crystal & symmetry & system & theory & electronic density of states near the Fermi level (within about 0.4 eV) [states/eV per atom] \\
\hline
Hf$_{4}$CuZn & P4/mcc, no. 124 & - & GGA-PBEsol & 1.123 \\
L12 Pt3Ag & Pm-3m & Y substituting for Ag, 25% Y & GGA-PBEsol & 0.857 \\